DFT results

SnGeS3 in P21/c, no. 14, positive charge carriers (holes)
functional: r2SCAN + spin-orbit coupling
thermoelectric power at 900 K and a carrier density of 1e+18 cm⁻³: 631 uV/K
thermoelectric power at 900 K and a carrier density of 1e+19 cm⁻³: 433 uV/K
thermoelectric power at 900 K and a carrier density of 1e+20 cm⁻³: 244 uV/K
thermoelectric power at 900 K and a carrier density of 1e+21 cm⁻³: 98 uV/K

Sn(SeO3)2 in P21/c, no. 14, positive charge carriers (holes)
functional: HSE06 + spin-orbit coupling
thermoelectric power at 900 K and a carrier density of 1e+18 cm⁻³: 763 uV/K
thermoelectric power at 900 K and a carrier density of 1e+19 cm⁻³: 565 uV/K
thermoelectric power at 900 K and a carrier density of 1e+20 cm⁻³: 367 uV/K
thermoelectric power at 900 K and a carrier density of 1e+21 cm⁻³: 176 uV/K

CuH10C10P2O2I in C2, no. 5, CB electrons
functional: r2SCAN + spin-orbit coupling
thermoelectric power at 900 K and a carrier density of 1e+18 cm⁻³: -749 uV/K
thermoelectric power at 900 K and a carrier density of 1e+19 cm⁻³: -551 uV/K
thermoelectric power at 900 K and a carrier density of 1e+20 cm⁻³: -352 uV/K
thermoelectric power at 900 K and a carrier density of 1e+21 cm⁻³: -152 uV/K

CuBe2GaTe4 in I-42m, no. 121, CB electrons
functional: HSE06 + spin-orbit coupling
thermoelectric power at 900 K and a carrier density of 1e+18 cm⁻³: -514 uV/K
thermoelectric power at 900 K and a carrier density of 1e+19 cm⁻³: -319 uV/K
thermoelectric power at 900 K and a carrier density of 1e+20 cm⁻³: -153 uV/K

CsTcO4 in Pnma, no. 62, positive charge carriers (holes)
functional: r2SCAN + spin-orbit coupling
remark: The holes are so heavy that they may hop rather than move in bands, which the calculation assumes
thermoelectric power at 900 K and a carrier density of 1e+18 cm⁻³: 914 uV/K
thermoelectric power at 900 K and a carrier density of 1e+19 cm⁻³: 716 uV/K
thermoelectric power at 900 K and a carrier density of 1e+20 cm⁻³: 517 uV/K
thermoelectric power at 900 K and a carrier density of 1e+21 cm⁻³: 319 uV/K

ErAs in Fm-3m, no. 225, CB electrons
functional: r2SCAN + spin-orbit coupling
remark: The undoped crystal's own electrons and holes change the coefficient by 10 μV/K or more up to 10²⁰ per cm³ at 300 K, up to 10²¹ at 600 K and up to 10²¹ at 900 K, and the second set's often at heavier doping and lower temperature too. Those values hang on the overlap, and on giving electrons and holes the same relaxation time. r2SCAN can close a real gap. In the DFT code and without spin-orbit coupling, HSE06 gives these bands no gap
thermoelectric power at 900 K and a carrier density of 1e+18 cm⁻³: -19 uV/K
thermoelectric power at 900 K and a carrier density of 1e+19 cm⁻³: -19 uV/K
thermoelectric power at 900 K and a carrier density of 1e+20 cm⁻³: -22 uV/K
thermoelectric power at 900 K and a carrier density of 1e+21 cm⁻³: -35 uV/K

wurtzite-stannite Ag2ZnGeS4, CB electrons
functional: HSE06 + spin-orbit coupling
thermoelectric power at 900 K and a carrier density of 1e+18 cm⁻³: -442 uV/K
thermoelectric power at 900 K and a carrier density of 1e+19 cm⁻³: -250 uV/K
thermoelectric power at 900 K and a carrier density of 1e+20 cm⁻³: -98 uV/K

hambergite (Be2(BO3)(OH)), CB electrons
functional: r2SCAN + spin-orbit coupling
thermoelectric power at 900 K and a carrier density of 1e+18 cm⁻³: -562 uV/K
thermoelectric power at 900 K and a carrier density of 1e+19 cm⁻³: -365 uV/K
thermoelectric power at 900 K and a carrier density of 1e+20 cm⁻³: -182 uV/K

Sc2P3N7 in P-421m, electrons
functional: r2SCAN + spin-orbit coupling
thermoelectric power at 900 K and a carrier density of 1e+18 cm⁻³: -676 uV/K
thermoelectric power at 900 K and a carrier density of 1e+19 cm⁻³: -478 uV/K
thermoelectric power at 900 K and a carrier density of 1e+20 cm⁻³: -284 uV/K
thermoelectric power at 900 K and a carrier density of 1e+21 cm⁻³: -112 uV/K

NaGaGe2O6 in C2/c, holes
functional: r2SCAN + spin-orbit coupling
thermoelectric power at 900 K and a carrier density of 1e+18 cm⁻³: 838 uV/K
thermoelectric power at 900 K and a carrier density of 1e+19 cm⁻³: 640 uV/K
thermoelectric power at 900 K and a carrier density of 1e+20 cm⁻³: 442 uV/K
thermoelectric power at 900 K and a carrier density of 1e+21 cm⁻³: 248 uV/K

cubic BaF2, positive charge carriers (holes)
functional: HSE06 + spin-orbit coupling
remark: The holes are so heavy that they may hop rather than move in bands, which the calculation assumes
thermoelectric power at 900 K and a carrier density of 1e+18 cm⁻³: 958 uV/K
thermoelectric power at 900 K and a carrier density of 1e+19 cm⁻³: 760 uV/K
thermoelectric power at 900 K and a carrier density of 1e+20 cm⁻³: 562 uV/K
thermoelectric power at 900 K and a carrier density of 1e+21 cm⁻³: 363 uV/K

In6WO12 in R-3, electrons
functional: HSE06 + spin-orbit coupling
thermoelectric power at 900 K and a carrier density of 1e+18 cm⁻³: -474 uV/K
thermoelectric power at 900 K and a carrier density of 1e+19 cm⁻³: -279 uV/K
thermoelectric power at 900 K and a carrier density of 1e+20 cm⁻³: -109 uV/K